Compound; Space group; System; Theory; Remark; Result
HfZrAsP; P-3m1; (11-20) surface, 9.2 Å film; GGA-PBEsol; -; average DOS within approximately ±0.2 eV of the Fermi level 0.479 states/eV per atom
La2Pd3ZnSn4; C222; Ge substitutional on Sn (Ge_Sn) (site 1 of 3), 1 out of 12; SG4; -; substitution energy E_sub 0.12 eV
Cs2VF4; I4/mmm; (100) surface, 8.5 Å film; PBEsol+DMFT; not the ground state; "largest persistent d-electron local moment in the paramagnet 2.964 Bohr magnetons; largest instantaneous d-shell magnetic moment 2.998 Bohr magnetons"
ScNiGa2; Cmcm; (001) facet, 6.4 Å thick; HSE06 hybrid DFT; -; average DOS within approximately ±0.2 eV of the Fermi level 0.541 states/eV per atom
Cu2O; P4_32_12; (101) facet, 7.0 Å thick; r2SCAN+D3(BJ)-ATM; doubtful: the cells may differ in a second way, such as a distortion that only some of them made, so their differences needn't come from the stated change; surface energy σ 0.48 J m⁻²
AuIn; P2_1/m; neutral Au vacancy (V_Au), 24-atom simulation cell; GGA-PBEsol; doubtful: it relaxed to a cell whose proportions differ from the given one's by over 8%; average DOS within approximately ±0.4 eV of the Fermi level 0.320 states/eV per atom
Ti5Sn3; P6_3/mcm; Ta substitutional on Ti (Ta_Ti) (15-fold site), 1 out of 20; optB88-vdW; doubtful: it includes the strain energy of another functional's geometry; substitution energy E_sub 0.90 eV
ScAgP2Se6; -; Te substitutional on Se (Te_Se) in a sheet, 1 out of 18; HSE06 hybrid DFT; -; "theoretical max. energy gap near E_F 2.560 eV; theoretical HOMO-LUMO energy gap ΔE_HL 2.560 eV"